Simulation summary

Calculations on the Ge$_{\mathrm{Ga}}$ defect in Rh$_3$NiGa$_2$ (space group No. 123) (1 of 8 replaced) with DFT (LDA) yield a density of states within about 0.4 eV of the Fermi level of 0.967 states/eV per atom, a spin polarisation near the Fermi level of -32.21 %, a net spin moment of the cell of 4.271 μB and a largest spin moment on one atom of 0.647 μB.